First-principles data

With rev-vdW-DF2, we obtain for Al(CH3)3(ads) on NiAl(100) with Al termination (remark: some starts fell apart, so it may be short-lived) a d(Al_ads–Ni_surf), shortest of 2.56 angstrom, a shortest aluminum-aluminum bond from adsorbate to surface of 2.65 angstrom, a d(C_ads–Al_surf), shortest of 2.16 angstrom and a longest Al-C bond length in the adsorbate of 2.20 angstrom.